HfNi2ZnAl4 (I4/mmm, No. 139), Hf_{Zn} (q = 0), 32-atom host supercell
functional: r²SCAN+rVV10
N(E) within ~0.4 eV of E_F: 0.392 states/eV per atom

(11-20)-oriented TaNb2VC2 surface (P3m1, No. 156), d_slab = 6.1 Å
functional: rev-vdW-DF2
remark: doubtful: it includes the strain energy of another functional's geometry
surface formation energy: 3.5 J m⁻²

Pt2CuIn (I4/mmm, No. 139), V_{In} (q = 0), 32 atoms per supercell, pure elements as reference
functional: DFT-r2SCAN
formation energy E_f: 2.8 eV

Au14ZnIn (P4/mmm, No. 123), Ag_{Au} (site 2 of 5), 1-in-28 replacement
functional: DFT-HSE06
N(E) within ~0.4 eV of E_F: 0.271 states/eV per atom